DFT results

Cu2GaAlTe4 (I-42m) was studied in hybrid DFT (HSE06), where its E_form equals -0.5 eV per atom.

CuPSe3 (P-31m) was studied in DFT (r2SCAN), where its E_form equals 0.0 eV per atom.

Within DFT (r2SCAN), Zn₅I₂O₁₂ (R3̄, no. 148) is found to have a decomposition energy (negative if stable) of 7 meV per atom.

ordered Mg₀.₅Hg₀.₅O (R3̄m, no. 166) was studied in DFT (r2SCAN), where its electron effective mass equals 0.49 m_e.

CaPaP₂ (R3̄m, no. 166) was studied in DFT (r2SCAN), where its magnetic moment equals 0.0 μB/atom.

Ga₃AsTe₂Br₂ (P3m1, no. 156) was studied in r2SCAN+rVV10 (remark: or more), where its electron effective mass in the heaviest direction equals 50 m_e and its mh* along the heaviest direction equals 50 m_e.

KSb(PO₄)₂ (R3̄, no. 148) was studied in r2SCAN+rVV10, where its magnetic moment equals 0.0 μB/atom.

FeP₃ (Pnma, no. 62) was studied in DFT (r2SCAN), where its current spin polarization (I_maj − I_min)/(I_maj + I_min) equals 0.0 %, its lowest intraband plasma frequency over all polarization directions equals 0.95 eV, its largest plasma energy ħω_p along any direction equals 1.35 eV, its resistivity scaling figure of merit ρ0 × λ equals 131.2 10⁻¹⁶ Ω m², its product of bulk resistivity and mean free path along the most favourable axis equals 107.2 10⁻¹⁶ Ω m² and its worst-axis ρλ product equals 173.0 10⁻¹⁶ Ω m².

Within r2SCAN+rVV10, CsPdCl₃ (Pm3̄m, no. 221) (no spin) is found to have a D_calc of 4.67 g/cc, an atomization energy per atom of 3.26 eV per atom and a total density of states (TDOS) at EF of 0.239 per eV per atom.

La₂NiN₂ (I4/mmm, no. 139) was studied in r2SCAN+rVV10, where its D_calc equals 7.19 g/cc, its decomposition energy (negative if stable) equals -35 meV per atom, its atomization energy per atom equals 5.89 eV per atom and its total density of states (TDOS) at EF equals 0.18 per eV per atom.

Within hybrid DFT (HSE06), CsSiI₃ (Pm3̄m, no. 221) is found to have a calculated band gap of 0.0 eV.

Within DFT (r2SCAN), ThZnP₂ (P3m1, no. 156) is found to have a volume of 24 A^3/atom.

CdSb₂S₃Br₂ (P3̄m1, no. 164) was studied in r2SCAN+rVV10, averaged at 300 K, where its direction-averaged hole mass equals 1.38 m_e.

NbSe₂Cl₂ (P1̄, no. 2) was studied in r2SCAN+rVV10, where its mh* along the heaviest direction equals 10.15 m_e, its VB1–VB2 splitting at the VBM equals 1.12 eV, its smallest splitting between the lowest and next conduction bands near the conduction band minimum equals 0.63 eV, its smallest separation ΔE_min to the next band for near-edge hole states equals 0.80 eV, its lightest in-plane electron effective mass equals 0.68 m_e and its in-plane m*e,max/m*e,min equals 10.3.

NaMgBN₂ (P4/nmm, no. 129) was studied in DFT (r2SCAN), where its D_calc equals 1.91 g/cc, its decomposition energy (negative if stable) equals 122 meV per atom and its atomization energy per atom equals 4.52 eV per atom.

Within DFT (r2SCAN), Ca₄SmO(BO₃)₃ (Cm, no. 8) (remark: without LO-TO splitting) is found to have a top zone-centre optical mode of 1349 cm^-1.